Calculated properties

1. clean W(110), tetrakis(dimethylamido)hafnium adsorbed on a full inhibitor layer of (tert-butyl)(dimethylamino)dimethylsilane (bound by SiMe2(tBu)(NMe2) → SiC8H20N* + ½ H2; 2.0 per nm²), less one molecule per cell,, 1.48 nm² cell: r2SCAN+rVV10 shortest distance from the molecule's Hf to the surface's W 3.50 Å, shortest distance from the molecule's C to the surface's W 2.67 Å, shortest distance from the molecule's N to the surface's W 2.28 Å, height of the precursor's Hf above the undisturbed layer's top heavy atom -2.4 Å, net Bader charge of the adsorbed molecule -0.18 e